unsupported monoclinic θ-Al2O3(010) film (C2/m, 10 cation layers), indexed with a = 11.8 Å, b = 2.9 Å, c = 5.6 Å, coverage of 6 H2O per 64 Å² on each surface | r2SCAN on r2SCAN+rVV10 geometries (remark: not checked against measurements) | formation energy from bulk corundum (α, R-3c) and free H2O molecules at 0 K: -16.8 meV per cation | energy of the parent polymorph referenced to bulk α (corundum, R-3c): 54.6 meV per cation